First-principles data

Cs<sub>3</sub>U<sub>2</sub>O<sub>10</sub>P in C2/c, (100) slab, terminated by O over Cs, from the bulk band edges / HSE06 / electron affinity: 1.93 eV
MoBaO<sub>4</sub> in I4<sub>1</sub>/amd, (100) slab, terminated by O over BaMoO<sub>2</sub>, from the bulk band edges / r²SCAN / electron affinity: 3.32 eV
MgCrF6 in R-3, (01-12) surface, ending in F over 2 F, from the bulk band edges / HSE06 / electron affinity: 7.46 eV
Ca2RuO4 in Pbca, (010) surface, ending in O over Ca, from the bulk band edges / r²SCAN / electron affinity: 3.82 eV
scottyite (Cu<sub>2</sub>BaSi<sub>2</sub>O<sub>7</sub>), (001) slab, terminated by 2 O over 2 Cu, from the bulk band edges / HSE06 / electron affinity: 2.79 eV
Sr3Te2Se in P-3m1, (10-10) surface, ending in Sr (out of SrTe) over Te (out of SrTe) and SrSe, from the bulk band edges / HSE06 / electron affinity: 0.73 eV
BiYO<sub>4</sub> in P2/c, (010) slab, terminated by 2 O over Y, from the bulk band edges / HSE06 / electron affinity: 6.51 eV
BaMoOF4 in Pbcm, (001) surface, ending in half a plane of O over F, from the bulk band edges / r2SCAN+U / electron affinity: 4.62 eV
double perovskite OsYSr<sub>2</sub>O<sub>6</sub>, (010) slab, terminated by O over O and Sr, from the bulk band edges / r²SCAN / electron affinity: 3.74 eV
Ba4HfAs4 in P42/nmc, (210) surface, ending in Ba (out of BaAs) over As (out of BaAs), Ba (out of BaAs), As (out of BaAs), Ba (out of BaAs), Hf, As (out of BaAs) and BaAs, from the bulk band edges / r2SCAN+rVV10 / electron affinity: 1.98 eV
SiO2 in P21/c, (100) surface, ending in O over Si, from the bulk band edges / r²SCAN / electron affinity: 3.44 eV; vs experiment: SiO2 (amorphous): electron affinity 0.9 eV (300 K, approximate)
Y3IrO6 in R-3, (10-11) surface, ending in half a plane of Ir over O and O, from the bulk band edges / HSE06 / electron affinity: 1.68 eV